- zinc blende indium monophosphide (F-43m), Mg_In, charge state -1, free-carrier scattering neglected, defect concentration 1 × 10²⁰ cm⁻³: r²SCAN + T-matrix and Boltzmann transport (remark: this method missed its lab check on dopants that give free carriers; the defect's scattering is probably a little low; the change in the bonds probably reaches beyond the atoms calculated) lattice thermal conductivity at 300 K with defect scattering from force-constant changes only 47.3 W m⁻¹ K⁻¹
- a-InZnO (In:Zn = 1:2), In atom (neighbours O at 2.06, 2.08, 2.14, 2.22 and 2.25 Å; nearest metal Zn at 2.97 Å; 4.18 Å from the defect) at an O vacancy (charge +1; the missing O was bonded to 1 In and 2 Zn; nearest metals Zn at 1.9 Å, Zn at 1.9 Å, In at 2.1 Å, Zn at 3.3 Å and Zn at 3.4 Å): r2SCAN (remark: a learned potential made the glass; this form is never the stable one in HSE06) spin-up minus spin-down s-electron count in the atomic PAW sphere 0.001 electrons, p-orbital spin population in the atom's PAW sphere 0.000 electrons, d spin density integrated over the atom's PAW sphere 0.000 electrons
- amorphous In-Ga oxide (In:Ga = 1:5), O atom (bonded to 2 In and 1 Ga; 3.10 Å from the defect) at interstitial H (charge +1; as a hydroxyl; nearest metals Ga at 2.3 Å, Ga at 2.4 Å, Ga at 2.5 Å, Ga at 2.8 Å and Ga at 3.4 Å): r2SCAN (remark: not checked against measurements; a learned potential made the glass; includes a lasting rearrangement of the glass; without the cell's charged background, about 0.2 eV higher per unit of positive charge; with the core hole its sign may differ) initial-state O 1s core-level binding energy shift relative to the O average in the defect-free film -0.11 eV, initial-state chemical shift of the O 1s XPS binding energy from the same atom's defect-free value -0.05 eV
- reaction of the OH⁻ anion with Si(OH)3–SnH3 (model compound for SiGeSn) that cleaves the Si–Sn linkage in water, with 3 extra explicit water molecules and 1 M etchant, via an associative route: B3LYP-D4/C-PCM (remark: this method missed its lab check) ΔG(lower → upper point) at T = 25 °C using the barrier-determining pair from ωB97M-V 63.5 kJ mol⁻¹
- Cp overlayer on the mixed Al/Sc-terminated (111) face of Al3Sc, simulation cell of 2.03 nm² in the surface plane: optB88-vdW//rev-vdW-DF2 (remark: not checked against measurements; the surface itself rearranges) integral formation energy per adsorbate at 3.0 nm⁻², CH4(g)/H2(g) references 4.53 eV, integral formation energy per adsorbate at 3.4 nm⁻², CH4(g)/H2(g) references 4.56 eV
- amorphous In-Ga-Zn oxide (In:Ga:Zn = 3:1:2), O atom (bonded to 3 In; to 3 In and 1 Zn without the defect; 3.44 Å from the defect) at interstitial H (charge -1; as a hydroxyl; nearest metals Zn at 2.4 Å, Zn at 2.4 Å, Zn at 2.5 Å, In at 2.8 Å and In at 2.9 Å): LAK on r²SCAN geometries (remark: such values missed their lab check; a learned potential made the glass; metals trap two of the electrons, and in HSE06 such forms are almost never as stable as charge +1; the sign means little, as η is near 1) oxygen-17 quadrupolar coupling C_Q 3.80 MHz
- β-phase PbF2(111), reaction Pb* + F* + CH4(g) → Pb(CH3)* + HF(g) at a top Pb atom (originally bonded to 7 F), lateral cell area of 1.35 nm²: r²SCAN+rVV10 (remark: not checked against measurements) reaction energy ΔE for taking up the ligand 2.30 eV
- amorphous Si3N4 with 4.3 NH2 and 4.3 NH per nm², reaction [C2H3O2]* + MoCl5 → Cl* + [C2H3O2]MoCl4 at a full inhibitor layer of acetic acid (bound by AcOH + NH2* → C2H3O2* + NH3; 4.3 per nm²), less one molecule per cell,, 1.16 nm² cell, gas at 10 Pa: transition-state theory on r²SCAN+rVV10 (remark: not checked against measurements; its edge-sharing tetrahedra may be unusually reactive; one patch of a glass that a learned potential made; the slab has a lower form; with estimated vibrations) log₁₀ of the Arrhenius prefactor for the surface reaction starting from the adsorbed state, in s⁻¹, at 400 °C 13.2, decadic logarithm of the rate coefficient in s⁻¹ for reaction out of the adsorbed state at 400 °C -4.6
- HNMe2 adsorbed on bare monoclinic HfO2(-111), coverage 0.76 per nm², intact: RPA+rSE@PBEsol//r²SCAN+rVV10 (remark: not checked against measurements) adsorption energy (negative if bound) -1.72 eV
- Mo(110) with one threefold-site O atom per two top-layer Mo atoms (2×1 periodicity), Zn atom (in C2H5Zn; bonded to C, and to 3 Mo of the surface) of reacted ZnEt2 (split into C2H5Zn (on Mo) and C2H5 (on Mo)), 0.89 nm⁻² coverage: r²SCAN on r²SCAN+rVV10 geometries (remark: other products may be lower) ground-state QTAIM charge of Zn 0.43 e, atoms-in-molecules (AIM) charge on Zn with the core vacancy present and its charge counted 0.66 e, number of electrons gained by the adsorbate on core-hole formation from Bader analysis, which overestimates the charge transfer 0.81
- tetragonal (P42/nmc) HfO2 with N on 3.12% of the anion sites and compensating vacancies on 1.56% of the O sites, clamped to the polar phase's (111) plane at -2% biaxial strain, in its own lowest orientation, Hf32O61N2 cell: r2SCAN (remark: not checked against measurements; the tetragonal cell is distorted, and is tetragonal only on average) pseudocubic lattice parameter, shortest axis 5.074 Å, intermediate edge length of the pseudocubic cell 5.090 Å, longest pseudocubic axis 5.214 Å
- (100)-oriented silicon (2x1 reconstruction, each dimer atom passivated by one hydrogen atom), ordered monolayer of the alkene C13H27N (Si-H* + R-CH=CH2 → Si-CH2CH2R*, R = 11-aminoundecyl), molecular coverage 3.38 nm⁻², 2 per periodic cell: r²SCAN+rVV10 on rev-vdW-DF2 geometries (remark: not checked against measurements) average reaction energy per adsorbate (uncoated surface and gas as reference, negative = favourable) -2.55 eV
- bare Cu(111) surface, C atom (bonded to O and Ru) of intact adsorbed tricarbonyl(1,3-cyclohexadiene)ruthenium, 1.14 nm⁻² coverage: r²SCAN ΔSCF on r²SCAN+rVV10 geometries (remark: not checked against measurements; at best metastable, as a reacted form is lower) core-level C 1s binding-energy shift (relative to C bonded to O and Ru in gaseous Ru(chd)(CO)3, after adding the adsorbate-free surface's work function) -1.48 eV, initial-state part of the C 1s shift (relative to C bonded to O and Ru in gaseous Ru(chd)(CO)3, after adding the adsorbate-free surface's work function) 0.99 eV, final-state (screening) part of the C 1s shift (relative to C bonded to O and Ru in gaseous Ru(chd)(CO)3, after adding the adsorbate-free surface's work function) -2.47 eV
- gaseous ZnClI, name: chloroiodozinc: r²SCAN-D4//ωB97X-D3(BJ) (remark: this method's mean absolute error is over its lab check's limit) ionization energy without geometry relaxation 9.88 eV
- adsorbed CH3CHNCH3 on Ni/Si-terminated NiSi(111): rev-vdW-DF2 ΔZPE_ads 0.07 eV, net QTAIM charge on the adsorbate -1.36 e, change in work function due to adsorption of one adsorbate per 1.16 nm² -0.75 eV, highest harmonic wavenumber of the adsorbate 3020 cm^-1
- B substituting for Si at the coincidence interface of Si-terminated CoSi2(111) with β-Si3N4(0001), one solute atom per 0.49 nm², matched at 4:1 surface cells, rotated by 0°, Si3N4 strained by -1.2% and -1.2%: PBEsol (remark: the same calculation in r2SCAN missed its lab check; an idealized interface, with no sites tried inside the Si3N4; the fracture surfaces are metastable) free-surface minus interface segregation energy per solute atom (Rice-Wang, negative = embrittling), with the solute on the CoSi2 fracture surface 0.42 eV